First-principles data

Crystal  Symmetry  Case  Theory  Result
Ta9Sn2Pb intermetallic  C2/m  (100) biaxial strain, ε = -3.6%  SCAN+rVV10  N(E) within ~0.4 eV of E_F 0.897 states/eV per atom; energy relative to the unstrained structure 20.05 meV atom⁻¹; avg. in-plane stress (+ = tension) 0.554 GPa
Zr8Pt2AgAu intermetallic  I4/mmm  -  r2SCAN-L  N(E) within ~0.4 eV of E_F 0.649 states/eV per atom
Zr4CoNi intermetallic  I422  -  mBEEF  N(E) within ~0.4 eV of E_F 1.118 states/eV per atom
BaMgPdCd intermetallic  Cm  -  HSE06 hybrid DFT  N(E) within ~0.4 eV of E_F 0.483 states/eV per atom
AgSn2Bi3  Cc  -  N12  N(E) within ~0.4 eV of E_F 0.241 states/eV per atom
V4W2C5Si  P3m1  -  HSE06 hybrid DFT  N(E) within ~0.4 eV of E_F 0.443 states/eV per atom
Ba4ZnCd  Cmmm  -  r2SCAN meta-GGA  N(E) within ~0.4 eV of E_F 0.957 states/eV per atom
Ca2RuPt3 intermetallic  R-3m  -  DFT-LDA  N(E) within ~0.4 eV of E_F 0.814 states/eV per atom
TaSn intermetallic  Cmmm  -  HSEsol  N(E) within ~0.4 eV of E_F 0.408 states/eV per atom
Pb7Si3C4  R3m  -  rev-vdW-DF2  N(E) within ~0.4 eV of E_F 0.364 states/eV per atom
YRuGeSi2  Fmm2  -  r2SCAN meta-GGA  N(E) within ~0.4 eV of E_F 0.341 states/eV per atom; maximum phonon frequency at Γ (simulation cell) 458.2 cm-1
Ag3SbO4  R3c  -  revTPSS  N(E) within ~0.4 eV of E_F 0.403 states/eV per atom
Ta2IrAl3  P63/mmc  -  HSE06 hybrid DFT  N(E) within ~0.4 eV of E_F 0.402 states/eV per atom; shear modulus (VRH average) 119.1 GPa; Young's modulus (Voigt–Reuss–Hill average) 298.9 GPa; C11 340.2 GPa; C12 119.4 GPa; C13 131.8 GPa
La2PdIrIn4  Amm2  -  DFT (PBEsol)  N(E) within ~0.4 eV of E_F 0.583 states/eV per atom; shear modulus (VRH average) 29.33 GPa; Young's modulus (Voigt–Reuss–Hill average) 79.19 GPa; maximum phonon frequency at Γ (simulation cell) 156.1 cm-1; enthalpy of mixing ΔH_mix from the Cmcm end members LaIrIn2 and LaPdIn2 5.723 meV atom⁻¹; ν_H 0.350
ZrRu2N3 (zirconium ruthenium nitride)  P4/mmm  -  r2SCAN+SOC  N(E) within ~0.4 eV of E_F 0.633 states/eV per atom; maximum site-projected spin moment 1.209 μB; max. abs. orbital moment on a single atom 0.041 μB
MgInSc2Ni intermetallic  Cmcm  -  DFT-LDA  N(E) within ~0.4 eV of E_F 0.621 states/eV per atom
CrW3Cu4Al4 intermetallic  I4mm  -  DFT (PBEsol)  N(E) within ~0.4 eV of E_F 0.445 states/eV per atom; shear modulus (VRH average) 78.80 GPa; Young's modulus (Voigt–Reuss–Hill average) 205.8 GPa; maximum phonon frequency at Γ (simulation cell) 322.9 cm-1; enthalpy of mixing ΔH_mix from the P4/nmm end members CrCuAl and WCuAl 10.61 meV atom⁻¹; ν_H 0.306
Ga4Zn2InMgBa2  C222  -  DFT (PBEsol)  N(E) within ~0.4 eV of E_F 0.392 states/eV per atom; shear modulus (VRH average) 35.71 GPa; Young's modulus (Voigt–Reuss–Hill average) 86.56 GPa; maximum phonon frequency at Γ (simulation cell) 243.1 cm-1; enthalpy of mixing ΔH_mix from the I-4m2 end members BaMgZnGa2 and BaInZnGa2 -11.22 meV atom⁻¹; ν_H 0.212
ZrTaV10  C2/m  -  HISS  N(E) within ~0.4 eV of E_F 1.096 states/eV per atom
Ir4PdAuZn6  I4/mmm  -  DFT (PBEsol)  N(E) within ~0.4 eV of E_F 0.495 states/eV per atom; shear modulus (VRH average) 77.58 GPa; Young's modulus (Voigt–Reuss–Hill average) 206.7 GPa; maximum phonon frequency at Γ (simulation cell) 239.6 cm-1; ν_H 0.332; longitudinal wave velocity of the polycrystalline aggregate 4.566 km s⁻¹
TiNbRu4Rh2Al4  C2/m  -  r2SCAN meta-GGA  N(E) within ~0.4 eV of E_F 0.271 states/eV per atom; maximum phonon frequency at Γ (simulation cell) 348.8 cm-1; enthalpy of mixing ΔH_mix from the Cmmm end members TiRu2RhAl2 and NbRu2RhAl2 -9.678 meV atom⁻¹
TaHf3Se6Te2  P2/m  -  mBEEF  N(E) within ~0.4 eV of E_F 0.288 states/eV per atom
Ga2AlAs3 (gallium aluminum arsenide)  F222  -  HSE06 hybrid DFT  N(E) within ~0.4 eV of E_F 0.278 states/eV per atom
ordered Zr0.5Ti0.5V5  C2/m  -  MS1  N(E) within ~0.4 eV of E_F 1.611 states/eV per atom